Calculated properties

With HSE06, we obtain for LuTlF₄ (I4/mcm, No. 140) a calculated electronic band gap of 4.02 eV.